{"formula": "amorphous InGaZnO4", "case": "O atom (bonded to 1 In, 1 Ga and 1 Zn; 2.22 Å from the defect) at interstitial H (charge -1; as a hydroxyl; nearest metals In at 2.5 Å, In at 2.5 Å, In at 2.6 Å, Zn at 2.9 Å and Ga at 3.1 Å)", "xc": "LAK on r2SCAN geometries", "remark": "such values missed their lab check; a learned potential made the glass; metals trap two of the electrons, and in HSE06 such forms are almost never as stable as charge +1; includes a lasting rearrangement of the glass", "¹⁷O quadrupole coupling C_Q (eQV_zz/h) [MHz]": 4.19}
{"formula": "amorphous In-Zn oxide (In:Zn = 1:3)", "case": "O atom (bonded to 2 In and 2 Zn; 2.70 Å from the defect) at an O vacancy (charge 0; the missing O was bonded to 3 In and 1 Zn; nearest metals In at 2.0 Å, In at 2.0 Å, In at 2.7 Å, Zn at 2.7 Å and Zn at 2.9 Å)", "xc": "LAK on r2SCAN geometries", "remark": "such values missed their lab check; a learned potential made the glass; it may ionize in a larger cell", "¹⁷O quadrupole coupling C_Q (eQV_zz/h) [MHz]": -2.19}
{"formula": "non-crystalline In–Ga–Zn oxide with [In]:[Ga]:[Zn] = 2:1:1", "case": "O atom (bonded to 2 In, 1 Ga and 1 Zn; 3.59 Å from the defect) at an O vacancy holding two H (charge 0; as two H on metals; the missing O was bonded to 3 In and 1 Zn; nearest metals In at 2.0 Å, In at 2.2 Å, In at 2.3 Å, Zn at 3.1 Å and Ga at 3.6 Å)", "xc": "r2SCAN", "remark": "such values missed their lab check; a learned potential made the glass", "¹⁷O quadrupole coupling C_Q (eQV_zz/h) [MHz]": -1.22, "asymmetry parameter η of the electric field gradient tensor": 0.69}
{"formula": "amorphous oxide of Ga and Zn in the atomic ratio 1:1", "case": "O atom (bonded to 1 Ga and 3 Zn; 2.78 Å from the defect) at an O vacancy holding two H (charge +2; as one H on metal and a hydroxyl; the missing O was bonded to 2 Ga and 1 Zn; nearest metals Ga at 1.7 Å, Ga at 2.1 Å, Zn at 2.2 Å, Zn at 3.3 Å and Zn at 3.5 Å)", "xc": "HSE06 on r2SCAN geometries", "remark": "such values missed their lab check; a learned potential made the glass", "¹⁷O quadrupole coupling C_Q (eQV_zz/h) [MHz]": -2.65}
{"formula": "non-crystalline In–Ga–Zn oxide with [In]:[Ga]:[Zn] = 4:2:3", "case": "O atom (bonded to 2 In and 2 Ga; 3.80 Å from the defect) at an O vacancy (charge +2; the missing O was bonded to 4 In; nearest metals In at 2.3 Å, In at 2.3 Å, In at 2.6 Å, In at 2.6 Å and In at 3.3 Å)", "xc": "r2SCAN", "remark": "such values missed their lab check; a learned potential made the glass", "¹⁷O quadrupole coupling C_Q (eQV_zz/h) [MHz]": -2.13, "asymmetry parameter η of the electric field gradient tensor": 0.82}
{"formula": "amorphous In-Ga-Zn oxide (In:Ga:Zn = 2:2:1)", "case": "O atom (bonded to 1 In and 2 Ga at 1.83 to 2.06 Å), defect-free, quenched sample 4", "xc": "r2SCAN with semicore states", "remark": "such values missed their lab check; a learned potential made the glass", "¹⁷O quadrupole coupling C_Q (eQV_zz/h) [MHz]": 5.42}